Calculations on tetragonal FePO4 (No. 82) with r2SCANh yield a computed least direct gap of 4.07 eV, a density of 2.52 g/cm³ and an energy above competing phases of 23 meV/atom. Measurements on FePO4 (α, trigonal, P3121) find a density of 3.05 g/cm³ (298 K, average of several determinations, X-ray crystal structure).
With HSE06, we obtain for monoclinic CdCu2SiTeSe3 (No. 8) a computed least direct gap of 1.38 eV and a computed band gap with spin-orbit coupling of 1.26 eV.
With HSE06, we obtain for triclinic MnCr3KH12 (No. 1) a computed least direct gap of 1.79 eV.
With HSE06, we obtain for monoclinic ReNbBiO6 (No. 14) a computed least direct gap of 2.30 eV, a density of 8.64 g/cm³ and an energy above competing phases of 53 meV/atom.
Calculations on orthorhombic OsTiBiO6 (No. 33) with HSE06 yield a computed least direct gap of 2.09 eV, a density of 8.30 g/cm³ and an energy above competing phases of 21 meV/atom.
With HSE06, we obtain for triclinic NbLi4O5 (No. 2) a computed least direct gap of 2.22 eV.
Calculations on monoclinic Sn3InLiCs4 (No. 9) with HSE06 yield a computed least direct gap of 1.11 eV and a computed band gap with spin-orbit coupling of 1.10 eV.
With r²SCAN, we obtain for orthorhombic TiBa2SiP4 (No. 36) a computed least direct gap of 0.76 eV.